Relaxed structures from a DFT study of the reaction O-Cu(dmap)* + H2O → O-Cu(OH)* + Hdmap (co-reactant's ligand exchange; following O-H* + Cu(dmap)2 → O-Cu(dmap)* + Hdmap; the grafted Cu is bonded to one O and one OH of the surface; dmap = 1-dimethylamino-2-propoxo) on α-cristobalite SiO2(101) with 4.9 single silanols per nm²

They can include metastable forms and reference structures, such as a clean host or a free molecule. Learned potentials proposed many of the starting structures, and made any amorphous part.

A slab (CuH16O65Si32, net moment 1 μB), relaxed in r2SCAN+rVV10 with the first 40 atoms held:
114
Lattice="12.8567 0 0 -2.0524 12.6918 0 0 0 25" pbc="T T F"
H 7.08 2.814 6
H 3.353 5.987 6
H -0.375 9.16 6
H 8.755 12.333 6
H 1.73 0.184 6.474
H 10.859 3.357 6.474
H 7.132 6.53 6.474
H 3.405 9.703 6.474
O 5.86 1.102 7.332
O 2.133 4.275 7.332
O 11.262 7.448 7.332
O 7.535 10.621 7.332
Si 6.589 2.542 7.355
Si 2.862 5.715 7.355
Si -0.866 8.888 7.355
Si 8.264 12.061 7.355
Si 2.254 0.294 7.843
O 9.266 0.518 7.774
Si 11.383 3.467 7.843
O 5.539 3.691 7.774
Si 7.656 6.64 7.843
O 1.812 6.864 7.774
Si 3.929 9.813 7.843
O 10.942 10.037 7.774
O 0 2.816 7.898
O 9.129 5.989 7.898
O 5.402 9.162 7.898
O 1.675 12.335 7.898
Si 5.232 0.017 8.345
O 2.383 1.84 8.29
Si 1.505 3.19 8.345
O 11.512 5.013 8.29
Si 10.634 6.363 8.345
O 7.785 8.186 8.29
Si 6.907 9.536 8.345
O 4.058 11.358 8.29
O 7.806 2.577 8.414
O 4.078 5.75 8.414
O 0.351 8.923 8.414
O 9.48 12.096 8.414
Si 5.378 4.894 8.849
Si 9.102 1.716 8.852
O 10.408 2.67 8.865
O 6.681 5.847 8.866
Si 1.648 8.065 8.857
O 2.954 9.016 8.864
Si 10.779 11.242 8.851
O -0.771 12.192 8.864
O 5.26 0.655 9.827
O 1.56 3.814 9.83
O 10.648 6.988 9.834
O 6.948 10.158 9.83
O 8.881 1.129 10.34
O 5.182 4.32 10.348
O 1.435 7.512 10.361
O 10.566 10.712 10.361
O 0.131 2.096 11.205
O 1.869 11.582 11.238
Si 4.655 0.328 11.279
Si 0.887 3.522 11.261
O 9.269 5.297 11.287
Si 10.031 6.727 11.303
O 5.512 8.486 11.267
Si 6.317 9.893 11.286
O -0.137 4.71 11.609
O 5.296 11.096 11.628
O 3.586 1.486 11.676
O 9.017 7.924 11.677
Si 9.429 1.298 11.855
Si 5.711 4.503 11.867
Si 1.949 7.649 11.892
Si -1.754 10.864 11.879
O 10.904 0.658 11.982
O 3.432 7.029 12.029
O -0.28 10.226 12.004
O 7.173 3.865 12.057
O 9.554 2.857 12.254
O 5.799 6.051 12.304
O 5.824 0.396 12.389
Si 12.413 1.096 12.356
O 2.064 3.526 12.387
Si 8.713 4.232 12.381
O 11.223 6.728 12.395
Si 4.96 7.429 12.37
O 2.056 9.192 12.369
O 7.479 9.895 12.403
Si 1.249 10.594 12.383
O -1.615 12.417 12.359
Si 3.407 2.705 12.706
O 8.426 0.502 12.847
O 4.67 3.683 12.811
Si -0.342 5.831 12.766
O 0.945 6.808 12.843
Si 8.817 9.074 12.811
O 10.085 10.076 12.846
Si 5.088 12.222 12.774
O 12.536 1.878 13.764
O 1.418 11.335 13.806
O 8.809 4.849 13.875
O 5.187 8.022 13.865
H 5.005 8.952 14.039
O 3.193 1.947 14.183
H -0.511 4.119 14.183
O -0.642 5.078 14.174
H 9.681 5.057 14.227
O 4.827 11.49 14.205
O 8.684 8.458 14.297
Cu 2.579 0.053 14.442
H 0.205 1.441 14.499
H 7.902 7.932 14.486
H 3.9 11.47 14.472
H 2.68 2.407 14.863
O 1.295 0.806 15.495
H 0.906 0.198 16.129
